| formula | space group | functional | remark | formation energy referenced to the Cm phases of Hg2Zn4SSe5 and Hg2Mg4SSe5 [meV atom⁻¹] |
|---|---|---|---|---|
| Hg2Mg2Zn2SSe5 | Cm | DFT (LDA) | doubtful: it includes the strain energy of another functional's geometry | 5.632 |